DFT results

When Ca2Pd3As2 (C2/m) is calculated with DFT (r2SCAN), the resistivity times mean free path along worst axis is 41.5 ×10⁻¹⁶ Ω m².

When SrPdGa3 (I4mm) is calculated with DFT (r2SCAN), the resistivity times mean free path along worst axis is 16.3 ×10⁻¹⁶ Ω m².

We ran DFT (r2SCAN) on SrPd5Si3 (Cmcm) and found that its resistivity times mean free path along worst axis is 26.3 ×10⁻¹⁶ Ω m².

We ran DFT (r2SCAN) on LaCuAs2 (Fmm2) and found that its resistivity times mean free path along worst axis is 493 ×10⁻¹⁶ Ω m².

When PdAl6Si2 (P-62m) is calculated with DFT (r2SCAN), the resistivity times mean free path along worst axis is 19.8 ×10⁻¹⁶ Ω m².

We ran r2SCAN+rVV10 on Y5Te3 (P63/mcm) and found that its resistivity times mean free path along worst axis is 39.7 ×10⁻¹⁶ Ω m².

We ran DFT (r2SCAN) on La2In3Sn (Pmm2) and found that its resistivity times mean free path along worst axis is 33.4 ×10⁻¹⁶ Ω m².

We ran DFT (r2SCAN) on Y2Ni4ZnSn3 (P-4m2) and found that its resistivity times mean free path along worst axis is 18.2 ×10⁻¹⁶ Ω m².

We ran DFT (r2SCAN) on Pt2CuZn5 (I4/mmm) and found that its resistivity times mean free path along worst axis is 10.7 ×10⁻¹⁶ Ω m².

We ran DFT (r2SCAN) on Co3Cu2Al8 (Cmmm) and found that its resistivity times mean free path along worst axis is 19.1 ×10⁻¹⁶ Ω m².

We ran DFT (r2SCAN) on La3MgC4 (C2/m) and found that its resistivity times mean free path along worst axis is 23.1 ×10⁻¹⁶ Ω m².

We ran DFT (r2SCAN) on ordered CaMg1.5Zn0.5 (P63/mmc) and found that its resistivity times mean free path along worst axis is 19.0 ×10⁻¹⁶ Ω m².

We ran DFT (r2SCAN) on HfTaMo6 (Amm2) and found that its resistivity times mean free path along worst axis is 9.63 ×10⁻¹⁶ Ω m².

When CoIr6B3 (P21/m) is calculated with DFT (r2SCAN), the resistivity times mean free path along worst axis is 69.6 ×10⁻¹⁶ Ω m² and the spin polarisation of current is 10 %.

When VCrFe14 (Cmmm) is calculated with DFT (r2SCAN), the resistivity times mean free path along worst axis is 15.9 ×10⁻¹⁶ Ω m² and the spin polarisation of current is 40 %.

When MoNiP8 (P-31c) is calculated with DFT (r2SCAN), the resistivity times mean free path along worst axis is 103 ×10⁻¹⁶ Ω m².